Simulation summary

Fe5MnPd2Ti8 (I4/mmm) was studied in BEEF-vdW (remark: doubtful: it includes the strain energy of another functional's geometry), where its energy of mixing from Ti4Mn3Pd and Ti4Fe3Pd in the P4/mmm structure equals -13.64 meV/atom.